DFT results

amorphous-phase InGaZnO4, O atom (bonded to 1 In and 2 Ga; 2.55 Å from the defect) at an O vacancy holding one H (charge -1; as H on metal; the missing O was bonded to 3 In and 1 Ga; nearest metals In at 1.6 Å, In at 1.8 Å, In at 2.2 Å, Zn at 3.5 Å and Ga at 3.6 Å) by r2SCAN (remark: not checked against measurements; a learned potential made the glass; metals trap two of the electrons, and in HSE06 such forms are almost never as stable as charge +1; without the cell's charged background, about 0.2 eV higher per unit of positive charge; with the core hole its sign may differ) -> initial-state chemical shift of the O 1s binding energy from its mean in the defect-free film -0.16 eV, defect-induced initial-state shift in the O 1s binding energy of the same atom 0.15 eV